Calculated properties

[r2SCAN+rVV10 with HSE06 band edges] Fm-3m Cu(111) on Cmcm YBO3(100) (remark: this method failed a lab check: a barrier's change between two metals on one substrate): electron barrier height = 3.22 eV, hole barrier height = 3.90 eV
[r2SCAN+rVV10 with HSE06 band edges] Pm-3m LaMg(111) on R-3 La4Ti3O12(0001) (remark: this method failed a lab check: a barrier's change between two metals on one substrate): electron barrier height = 0.306 eV, hole barrier height = 4.19 eV
[r2SCAN+rVV10 with HSE06 band edges] tetragonal YSi₂(001) contact to cubic PbTe(100) (remark: this method failed a lab check: a barrier's change between two metals on one substrate): hole barrier height = 0.374 eV
[r²SCAN] Be₃Te₄Zn in I-42m, no. 121: volumetric mass density = 5.21 g cm⁻³, decomposition energy (negative if stable) = 10 meV atom⁻¹, cohesive energy (E_coh) = 3.22 eV/atom
[r²SCAN] IrSi gate on a-Al₂O₃ (remark: a learned potential made the glass; this method failed a lab check: effective work function on HfO₂): WF_eff = 4.39 eV
[r2SCAN+rVV10 with HSE06 band edges] cubic Au(110) contact to tetragonal Bi₂MgO₆(110) (remark: this method failed a lab check: a barrier's change between two metals on one substrate): electron barrier height = -0.865 eV, hole barrier height = 1.93 eV
[r2SCAN+rVV10] P21/c MoO2(010) on I4/mcm CuAl2(110): work per unit area to separate the interface into two free surfaces = 2.49 J/m^2, shortest distance across the interface = 1.81 angstrom, Φ(MoO₂) − Φ(CuAl₂) = 1.63 eV
[r2SCAN+rVV10] orthorhombic PtO₂(100)/orthorhombic ZrGeTe₄(010) junction: work per unit area to separate the interface into two free surfaces = 0.740 J/m^2, shortest distance across the interface = 2.07 angstrom, interface dipole potential step ΔV = 2.21 eV
[r2SCAN+rVV10] orthorhombic Sb₂Se₃(101)/cubic BaSnO₃(100) junction, lattice match 2: work per unit area to separate the interface into two free surfaces = 0.742 J/m^2, shortest distance across the interface = 2.11 angstrom, interface dipole potential step ΔV = 1.06 eV
[r2SCAN, harmonic] Al₂O₇Sb₂Sr in R32, no. 155: minimum optical phonon frequency at q = 0 (r2SCAN, imaginary given as negative) = 53 cm⁻¹, maximum Γ-point phonon frequency ω_max (r²SCAN, no non-analytic term correction) = 981 cm⁻¹, ω_min at cell-doubling q-points (r2SCAN, negative if imaginary) = 33 cm⁻¹, r²SCAN minimum phonon frequency (negative if imaginary, otherwise set to 0) = 0 cm⁻¹, r²SCAN maximum phonon frequency ω_max = 1006 cm⁻¹, centre of gravity of the r²SCAN vibrational density of states = 380 cm⁻¹
[r2SCAN+rVV10 with HSE06 band edges] monoclinic Cu₂GeS₃(010)/cubic Cu₃NbS₄(110): valence band offset E_v(Cu₂GeS₃) − E_v(Cu₃NbS₄) = 0.349 eV, conduction band offset E_c(Cu₂GeS₃) − E_c(Cu₃NbS₄) = -1.00 eV
[r2SCAN+rVV10] orthorhombic FeP₂(010)/cubic PbSe(111) junction: work per unit area to separate the interface into two free surfaces = 0.478 J/m^2, shortest distance across the interface = 2.82 angstrom, interface dipole potential step ΔV = 1.22 eV
[r2SCAN+rVV10 with HSE06 band edges] tetragonal TlInSe₂(110)/trigonal SnSe₂(0001): valence band offset E_v(TlInSe₂) − E_v(SnSe₂) = 1.18 eV, conduction band offset E_c(TlInSe₂) − E_c(SnSe₂) = 0.862 eV
[r2SCAN+rVV10] cubic MgAu(110)/rhombohedral InF₃(0001) junction (remark: this method failed a lab check: work of separation): work per unit area to separate the interface into two free surfaces = 1.65 J/m^2
[r2SCAN+rVV10 with HSE06 band edges] cubic Fe(110) contact to cubic CdTe(110), lattice match 2 (remark: this method failed a lab check: a barrier's change between two metals on one substrate): electron barrier height = -0.0206 eV, hole barrier height = 1.31 eV; vs lab value: Fe on CdTe: Schottky barrier for electrons = 0.78 eV (300 K, n-type; average where reported values spread)
[r2SCAN+rVV10] hexagonal Ho(10-10)/cubic NaCl(100) junction: shortest distance across the interface = 2.89 angstrom, interface dipole potential step ΔV = 1.67 eV